Simulation summary

PET-OMat-S (machine-learned potential) gives Nb2VW in Fm-3m a formation energy of 0.0 eV/atom.